Crystal	Space group	Functional	Remark	KAgZn3O4–KAgZn3S4 mixing energy (Cm endmembers as reference) [meV per atom]
KAgZn3S2O2	Cm, #8	SevenNet-0 (machine-learned potential)	doubtful: the cell and its end members may not have kept one structure	54.74
KAgZn3SO3	Cm	SevenNet-0 (machine-learned potential)	doubtful: the cell and its end members may not have kept one structure	28.72